Calculated properties

* hydroxylated α-cristobalite SiO2(101) (single silanols, 4.9 OH/nm²), band of the Ru-C stretch of CH bonded to two C and Ru (mixed with the skeletal bend at CH bonded to two C and Ru; one mode per cell) at the reacting site after the step Ru(chd)(CO)3 → Ru(chd)(CO)2* + CO (chd = 1,3-cyclohexadiene), computational cell 1.6 nm² in area: PBEsol (remark: the product may have lower forms) mean length of the bonds involved in the stretch 2.122 Å